tantalum monoarsenide [I4<sub>1</sub>md], +1.5% strain along the [001] axis, no transverse cell relaxation by r2SCAN+SOC → energy difference ΔE with respect to the unstrained lattice 3.054 meV atom⁻¹, tension-positive uniaxial stress 3.724 GPa
PbSnSSe [P2/m], -1.5% strain along the [100] axis, no transverse cell relaxation by DFT-PBEsol → energy difference ΔE with respect to the unstrained lattice 1.840 meV atom⁻¹, tension-positive uniaxial stress -1.535 GPa
CaGe<sub>4</sub>O<sub>9</sub> [C2], +1% biaxial strain parallel to (010) by MACE-MPA-0 (machine-learned potential) → energy difference ΔE with respect to the unstrained lattice 1.635 meV atom⁻¹, mean in-plane stress (negative in compression) 2.063 GPa
Mo<sub>2</sub>GaC MAX phase, +2% biaxial strain in (0001), no Poisson relaxation by MACE-MPA-0 (machine-learned potential) → energy difference ΔE with respect to the unstrained lattice 11.47 meV atom⁻¹, mean in-plane stress (negative in compression) 6.616 GPa
ilmenite-type lithium metaniobate [R-3], +1% biaxial strain parallel to (0001) by r2SCAN+D3(BJ)-ATM → energy difference ΔE with respect to the unstrained lattice 2.277 meV atom⁻¹, mean in-plane stress (negative in compression) 3.274 GPa
epsilon-tricobalt nitride, +0.75% uniaxial strain parallel to [0001] by MACE-MPA-0 (machine-learned potential) → energy difference ΔE with respect to the unstrained lattice 0.372 meV atom⁻¹, tension-positive uniaxial stress 1.689 GPa
CsPbInCl<sub>6</sub> [P312], -2.4% uniaxial strain parallel to [11-20] by MACE-MPA-0 (machine-learned potential) → energy difference ΔE with respect to the unstrained lattice 0.788 meV atom⁻¹, tension-positive uniaxial stress -0.251 GPa
BC8 elemental silicon, +3% uniaxial strain parallel to [001] by modified Tersoff (force field) → energy difference ΔE with respect to the unstrained lattice 2.188 meV atom⁻¹, tension-positive uniaxial stress 1.347 GPa
BaPbLu4O8 [Amm2], +3% biaxial strain in the (001) plane, other dimensions held by DFT-PBEsol → energy difference ΔE with respect to the unstrained lattice 21.93 meV atom⁻¹, mean in-plane stress (negative in compression) 7.479 GPa
B<sub>3</sub>PAsSb [Cm], +1.6% uniaxial strain parallel to [100] by PET-OMAD-S (machine-learned potential) → energy difference ΔE with respect to the unstrained lattice 2.942 meV atom⁻¹, tension-positive uniaxial stress 4.138 GPa
ZrTe<sub>2</sub>S<sub>6</sub> [C2/m], -3% biaxial strain parallel to (001) by r2SCAN+D3(BJ) → energy difference ΔE with respect to the unstrained lattice 11.12 meV atom⁻¹, mean in-plane stress (negative in compression) -2.604 GPa
MgLuAlO<sub>4</sub> [Imma], +2% strain along the [010] axis, no transverse cell relaxation by DFT-PBEsol → energy difference ΔE with respect to the unstrained lattice 3.564 meV atom⁻¹, tension-positive uniaxial stress 4.868 GPa
chalcopyrite-type CuPN<sub>2</sub>, -3.6% uniaxial strain parallel to [001] by DFT (LDA) → energy difference ΔE with respect to the unstrained lattice 8.667 meV atom⁻¹, tension-positive uniaxial stress -7.951 GPa
alpha′-Ag<sub>3</sub>In, -1% uniaxial strain parallel to [111] by PET-OMAD-S (machine-learned potential) → energy difference ΔE with respect to the unstrained lattice 0.478 meV atom⁻¹, tension-positive uniaxial stress -0.841 GPa
zinc-blende magnesium selenide [F-43m], -1.6% biaxial strain parallel to (001) by DFT-r2SCAN → energy difference ΔE with respect to the unstrained lattice 2.180 meV atom⁻¹, mean in-plane stress (negative in compression) -0.821 GPa
Sr<sub>2</sub>Mg<sub>2</sub>SiGe [P4mm], -2.25% uniaxial strain parallel to [110] by DFT-HSE06 → energy difference ΔE with respect to the unstrained lattice 3.544 meV atom⁻¹, tension-positive uniaxial stress -1.985 GPa
GaAl2NP2 [P3m1], +1% biaxial strain in the (0001) plane, other dimensions held by DFT-r2SCAN → energy difference ΔE with respect to the unstrained lattice 2.542 meV atom⁻¹, mean in-plane stress (negative in compression) 2.447 GPa
BaTeSe2 [P4mm], -1% biaxial strain in the (001) plane by DFT-r2SCAN → energy difference ΔE with respect to the unstrained lattice 2.867 meV atom⁻¹, mean in-plane stress (negative in compression) -1.472 GPa
ordered Sc<sub>0.5</sub>Al<sub>0.5</sub>N [Pmmn], +3% uniaxial strain parallel to [100] by rSCAN → energy difference ΔE with respect to the unstrained lattice 12.56 meV atom⁻¹, tension-positive uniaxial stress 13.34 GPa
Ba3Lu4O9 [R3], -2.4% biaxial strain in the (10-10) plane by DFT-r2SCAN (remark: doubtful: two programs disagree under PBEsol) → energy difference ΔE with respect to the unstrained lattice 13.73 meV atom⁻¹
Pb<sub>4</sub>SSe<sub>2</sub>Te [R3m], -1.5% biaxial strain parallel to (11-20) by DFT-r2SCAN → energy difference ΔE with respect to the unstrained lattice 4.102 meV atom⁻¹, mean in-plane stress (negative in compression) -1.499 GPa
α-quartz germanium(IV) oxide [P3<sub>1</sub>21], +1.6% strain along the [1-100] axis, no transverse cell relaxation by DFT-r2SCAN → energy difference ΔE with respect to the unstrained lattice 0.669 meV atom⁻¹, tension-positive uniaxial stress 0.977 GPa
Ga2AlN2P [Imm2], +1.5% biaxial strain in the (100) plane by DFT-r2SCAN → energy difference ΔE with respect to the unstrained lattice 6.333 meV atom⁻¹, mean in-plane stress (negative in compression) 4.941 GPa
2H-tungsten(IV) selenide, -3% uniaxial strain parallel to [0001] by r2SCAN+rVV10 → energy difference ΔE with respect to the unstrained lattice 3.497 meV atom⁻¹, tension-positive uniaxial stress -1.863 GPa